| formula | space group | system | method | remark | result |
|---|---|---|---|---|---|
| trigonal Rb$_{2}$KAt$_{3}$ | P-3m1 | - | HSE | - | calculated VBM–CBM gap 3.85 eV |
| Hf4GeSi | I422 | - | r²SCAN | - | calculated VBM–CBM gap 0.00 eV |
| Na2H2Cl3F | Pm | - | LDA | - | electron band mass 0.45 m_0 |
| monoclinic RuPt$_{2}$Al$_{4}$ | C2/m | - | r²SCAN | - | mean atomic volume 15.1 A^3/atom |
| tetragonal BaAg$_{2}$GaGe(100) slab | P4/nmm | 6.8 Å slab | HSE | doubtful: it includes the strain energy of another functional's geometry | surface energy γ 0.73 J/m2 |
| orthorhombic diphosphorus trisulfide (P$_{2}$S$_{3}$) | Pnma | - | HSE06+D3(BJ) | - | calculated VBM–CBM gap 1.40 eV |
| Y$_{2}$Ni$_{6}$B | - | (111)-oriented film, thickness ≈ 9 Å, indices referred to the ordered cell | GGA-PBEsol | - | cell length a 5.462 angstrom; ⟨d$_{NN}$⟩ 2.145 angstrom; geometric thickness (center to center of the outermost atoms) 7.208 angstrom |
| V4PS8 | F-43m | neutral S vacancy (4-fold site), 26-atom cell | GGA-PBEsol | - | mean radial shift ⟨Δr⟩ of the defect's first neighbours (negative if inward) 0.010 angstrom; largest host-atom relaxation distance 0.179 angstrom |